r²SCAN+rVV10 gives the (10-10) surface of sudburyite (PdSb) (P63/mmc) a work function of 4.73 eV.

r2SCAN predicts that the (11-21) surface of Ti2TaB6 (#191) has a work function of 4.53 eV.

r2SCAN predicts that a neutral Ni vacancy defect (VNi) in Ti6NiPd (#200) has a change of the net moment by a vacancy of 0.00 μB.

DD-RSH-CAM with spin-orbit coupling gives AlTe (P63/mmc) a computed excess of the least direct gap over the band gap by DD-RSH-CAM of 0.93 eV.